DFT results

formula, symmetry, system, observed, theory, remark, result
LaTeO3F, "P-1, #2", -, -, HSE06+BSE, doubtful, Eb (lowest direct exciton) 1.255 eV; first bright exciton energy EX 3.858 eV; index of refraction n at a wavelength of 589 nm accounting for electron-hole attraction 1.913
HfScYMgO6, "R3, #146", under biaxial strain of -1.2% in the (0001) plane, -, HSE06+BSE, -, Eb (lowest direct exciton) 1.011 eV; first bright exciton energy EX 5.462 eV; index of refraction n at a wavelength of 589 nm accounting for electron-hole attraction 2.080
LiAuO2 (lithium gold oxide), "C2/m, #12", -, -, HSE06+BSE, -, Eb (lowest direct exciton) 1.135 eV
ZrSiO4, "P6_3mc, #186", -, "ZrSiO4 (zircon, I41/amd): refractive index 2 (rounded to one decimal, opacifier crystals in glaze)", HSE06+BSE, -, Eb (lowest direct exciton) 1.633 eV; first bright exciton energy EX 4.931 eV; index of refraction n at a wavelength of 589 nm accounting for electron-hole attraction 1.601
NaHClBr, "Cm, #8", -, -, HSE06+BSE, -, Eb (lowest direct exciton) 0.992 eV; first bright exciton energy EX 4.769 eV; index of refraction n at a wavelength of 589 nm accounting for electron-hole attraction 1.843
ordered Zr0.5Ti0.25Hf0.25O2, "C222, #21", at the lattice parameters of Zr2TiGeO8, -, G0W0+BSE, -, Eb (lowest direct exciton) 0.580 eV; first bright exciton energy EX 4.563 eV; index of refraction n at a wavelength of 589 nm accounting for electron-hole attraction 2.168
ScCsS2O8, "P-3m1, #164", at the lattice parameters of RbScS2O8, "unstrained ScCsS2O8 (trigonal, anhydrous alum type, P321): refractive index 1.56 (single crystal, at 589 nm, in the basal plane)", HSE06+BSE, -, Eb (lowest direct exciton) 1.370 eV; first bright exciton energy EX 5.266 eV; index of refraction n at a wavelength of 589 nm accounting for electron-hole attraction 1.699
ScAgF4, P4/mmm, -, -, HSE06+BSE, -, Eb (lowest direct exciton) 1.694 eV; index of refraction n at a wavelength of 589 nm accounting for electron-hole attraction 1.717